[r²SCAN, with a whole hole] CsFeSe2 in C2/c, element: Se, hole: whole: energy of the first inflection in the selenium K-edge XANES in the full core-hole (FCH) approximation = 12675.9 eV, position of the first Se K-edge XANES peak (full core hole) = 12683.6 eV, Se K-edge XANES first-peak cross section (full core hole) = 0.02 Mb, position of the selenium K-edge absorption maximum in the full core-hole (FCH) approximation = 12683.6 eV